{"compound": "Al3BN4", "space_group": "P-43m", "method": "DFT (PBE)", "remark": "doubtful: it includes the strain energy of another functional's geometry", "energy of mixing ΔE_mix (reference states: BN and AlN, both in space group F-43m) [meV/atom]": 217.0}
{"compound": "AlBN2", "space_group": "P-4m2", "method": "DFT (PBEsol)", "remark": "doubtful: it includes the strain energy of another functional's geometry", "energy of mixing ΔE_mix (reference states: BN and AlN, both in space group F-43m) [meV/atom]": 336.1}